Crystal; System; Theory; Remark; ΔG°(25 °C) [kJ mol⁻¹]
aqueous conversion of [Ce(C4H2O4)(H2O)8]⁺ (capped square antiprismatic, doublet, ligand bound by 1 carboxyl O) to [Ce(C4H2O4)(H2O)6]⁺ (dodecahedral, doublet, ligand bound by 2 carboxyl O); "balanced by liquid water; ligand, in any protonation state: maleate"; ωB97M-V/SMD//B3LYP-D4 with 12 explicit outer waters and a learned potential's vibrations; "not checked against measurements; unsure by about 10 kJ/mol"; 2.0
the aqueous conversion of [Te(C6H6O7)(OH)2(H2O)] (distorted octahedral, singlet, ligand bound by 1 alcohol O and 2 carboxyl O, protonated at carboxyl O ×2) to [Te(C6H6O7)(OH)2] (square pyramidal, singlet, ligand bound by 1 alcohol O and 2 carboxyl O, protonated at carboxyl O ×2); "balanced by liquid water; ligand, in any protonation state: citrate"; LC-ωPBE-D3(BJ)/SMD//B3LYP-D4 with no outer waters; not checked against measurements; -21.7